Computed values

Calculations on a self-trapped electron in orthorhombic yttrium trifluoride with r²SCAN yield a stabilisation energy of the self-trapped state of 1.32 eV, an energy level below the conduction band minimum of 2.81 eV, a lattice distortion energy of 1.49 eV and a hopping energy barrier E_hop of 0.26 eV.
Calculations on a pair made of a Mg dopant on a Hf site and a Ba dopant on a Hf site in monoclinic hafnium dioxide (No. 14) with HSE06 (remark: the host may rearrange around Ba_Hf–Mg_Hf(0); shallow levels aren't counted) yield a highest stable charge state of 0 e.
Calculations on a W dopant on a Ba site in tetragonal barium titanium oxide (No. 99) with r2SCAN with HSE06 band edges (remark: further charges may be stable; By its imaginary polar vibration the perfect crystal would distort at 0 K, and these numbers are for the undistorted form) yield a number of unpaired electrons in the +4 charge state of 0.00, a number of unpaired electrons in the +3 charge state of 1 and a number of unpaired electrons in the +2 charge state of 2.
With r²SCAN, we obtain for a random alloy of Mn0.5Sc0.5Se (No. 225) a V/N of 20.2 Å3/atom.